Simulation summary

Calculations on Ca3MgGa2 in P4/mmm, no. 123 with r²SCAN yield a mean Bader basin volume (Ca) of 15.9 Å³, a mean Bader basin volume (Mg) of 38.3 Å³ and a mean Bader basin volume (Ga) of 36.3 Å³.
With r²SCAN, we obtain for NaTlCeF6 in P-31c a mean Bader basin volume (Na) of 8.3 Å³, a mean Bader basin volume (Tl) of 32.8 Å³, a mean Bader basin volume (Ce) of 16.1 Å³ and a mean Bader basin volume (F) of 18.8 Å³.